DFT results

When Ba2CuAu (space group P63/mmc) (+0.75% uniaxial strain along [1-100]) is calculated with r2SCAN meta-GGA, the average DOS within approximately ±0.2 eV of the Fermi level is 0.649 states/eV per atom, the energy relative to the unstrained structure is 0.228 meV/atom and the stress along the uniaxial loading direction (positive for tension) is 0.271 GPa.
When CdNbIr2 (space group P4/mmm) is calculated with r²SCAN+rVV10, the mean atomic volume is 16.2 Å³/atom.
When orthorhombic AuSb (space group Cmcm) is calculated with DFT (PBEsol), the bulk elastic modulus is 56 GPa.
When orthorhombic CsLi₂Bi (space group Pmmn) is calculated with HSE06 hybrid DFT, the heat of formation is -0.58 eV per atom.
When cubic Ca₃GeO₅ (space group P-43m) is calculated with r2SCAN meta-GGA, the lowest Γ-point phonon frequency excluding acoustic modes (imaginary reported as negative) is 152.4 1/cm.
When geikielite (magnesium titanate) is calculated with HSE06+BSE, the E_b (lowest direct exciton) is 0.955 eV, the lowest optically allowed excitonic transition energy is 4.374 eV and the n(589 nm) with excitonic effects is 2.227. Experimentally, it has a refractive index of 2.19 (geikielite (hexagonal), mean index).
When hexagonal MgYAl (space group P6₃/mmc) is calculated with HSE06 hybrid DFT, the heat of formation is -0.36 eV per atom.
When PbZnSSe (space group P3m1) is calculated with r²SCANh, the calculated band gap is 2.18 eV.
We ran r2SCAN meta-GGA on HfAgNiCu (space group Pmmm) and found that its average DOS within approximately ±0.2 eV of the Fermi level is 0.564 states/eV per atom and its average v_F is 4.783 10⁵ m/s.
When tetragonal RbMgInF₄ (space group I4mm) is calculated with SevenNet-l3i5 (machine-learned potential), the mean atomic volume is 17.3 Å³/atom.
We ran PET-MAD-S 1.6 (machine-learned potential) on rhombohedral Ca₂MgAl₃ (space group R-3m) and found that its heat of formation is -0.28 eV per atom.
When monoclinic In₂ZnHfN₄ (space group Pm) is calculated with MACE-MPA-0 (machine-learned potential), the heat of formation is -0.41 eV per atom.
When hexagonal diamond Si (space group P63/mmc) (-3% biaxial strain in the (10-10) plane) is calculated with WC, the energy relative to the unstrained structure is 24.73 meV/atom and the average in-plane normal stress (+ tensile, − compressive) is -6.666 GPa.
We ran DFT-LDA on α-carbon monoxide (under 1 GPa pressure) and found that its calculated direct gap E_g,dir is 4.749 eV.
When monoclinic gallium telluride (space group C2/m) ([010] axis strained by +4.5%, remaining dimensions unchanged) is calculated with r²SCAN+D3(BJ), the energy relative to the unstrained structure is 13.84 meV/atom and the stress along the uniaxial loading direction (positive for tension) is 3.062 GPa.
When orthorhombic La₃SnN (space group Imm2) is calculated with SG4, the average DOS within approximately ±0.2 eV of the Fermi level is 0.679 states/eV per atom.